First-principles data

A (112̄0)-oriented surface of Ta₂AsP (P6̄m2) (5.0 Å thick) was studied in PBE, where its mean distance to the nearest neighbour equals 2.549 Å, its distance between the film's outermost nuclei equals 4.164 Å and its shortest distance between two atoms equals 2.508 Å.

Within PBE, the (100) surface of HfW (Cmmm) (8.3 Å film) is found to have a mean distance to the nearest neighbour of 2.743 Å, a distance between the film's outermost nuclei of 6.680 Å and a shortest distance between two atoms of 2.665 Å.

The (010) surface of RhMnS4 (P21/c) (11.0 Å film) was studied in PBEsol (remark: doubtful), where its mean distance to the nearest neighbour equals 2.204 Å, its distance between the film's outermost nuclei equals 9.479 Å and its shortest distance between two atoms equals 2.119 Å.

Within PBE, a (100)-oriented surface of B31 NiSi (13.0 Å thick) is found to have a mean distance to the nearest neighbour of 2.287 Å, a distance between the film's outermost nuclei of 12.09 Å and a shortest distance between two atoms of 2.242 Å.

Within PBEsol, a (001)-oriented surface of CdSnO₃ (C2/m) (21.1 Å thick) is found to have a mean distance to the nearest neighbour of 2.060 Å, a distance between the film's outermost nuclei of 20.02 Å and a shortest distance between two atoms of 2.003 Å.

Within PBE, the (010) surface of NbVP2 (Imm2) (8.2 Å film) is found to have a mean distance to the nearest neighbour of 2.412 Å, a distance between the film's outermost nuclei of 6.602 Å and a shortest distance between two atoms of 2.351 Å.

Within PBE, the (110) surface of NbTe4 (P4/mcc) (18.7 Å film) is found to have a mean distance to the nearest neighbour of 2.873 Å, a distance between the film's outermost nuclei of 18.13 Å and a shortest distance between two atoms of 2.765 Å.

A (100)-oriented surface of CeFeSi (P4/nmm) (6.1 Å thick) was studied in PBE, where its mean distance to the nearest neighbour equals 2.448 Å, its distance between the film's outermost nuclei equals 4.427 Å and its shortest distance between two atoms equals 2.312 Å.

Within r²SCAN, a (010)-oriented surface of TaNbAsP (Pc) (9.6 Å thick) is found to have a mean distance to the nearest neighbour of 2.504 Å, a distance between the film's outermost nuclei of 8.870 Å and a shortest distance between two atoms of 2.372 Å.

The (010) surface of TiW (Cmmm) (13.7 Å film) was studied in PBE, where its mean distance to the nearest neighbour equals 2.712 Å, its distance between the film's outermost nuclei equals 11.53 Å and its shortest distance between two atoms equals 2.647 Å.

Within PBEsol, the (010) surface of HfZrMo2C4 (C2/m) (7.9 Å film) is found to have a mean distance to the nearest neighbour of 2.101 Å, a distance between the film's outermost nuclei of 6.374 Å and a shortest distance between two atoms of 1.993 Å.

Within PBE, a (001)-oriented surface of Co₂GeSi (P2₁) (9.1 Å thick) is found to have a mean distance to the nearest neighbour of 2.299 Å, a distance between the film's outermost nuclei of 8.422 Å and a shortest distance between two atoms of 2.225 Å.

Within PBE, the (110) surface of Cr2CoAl (F-43m) (8.1 Å film) (remark: doubtful) is found to have a mean distance to the nearest neighbour of 2.305 Å, a distance between the film's outermost nuclei of 6.632 Å and a shortest distance between two atoms of 2.181 Å.

The (010) surface of CuAuTe (Cmcm) (13.3 Å film) was studied in PBEsol, where its mean distance to the nearest neighbour equals 2.557 Å, its distance between the film's outermost nuclei equals 12.46 Å and its shortest distance between two atoms equals 2.477 Å.

Within PBE, a (001) thin film of In (about 12 Å thick, with scandium in place of the outermost indium) is found to have a mean distance to the nearest neighbour of 3.021 Å, a height between the outermost atoms of 8.137 Å and a distance from a replaced site to the nearest atom of the rest of the film of 2.976 Å.

The (11-20) surface of Co2NiSi6 (P-3m1) (3.8 Å film) was studied in PBEsol, where its mean distance to the nearest neighbour equals 2.271 Å, its distance between the film's outermost nuclei equals 2.083 Å and its shortest distance between two atoms equals 2.251 Å.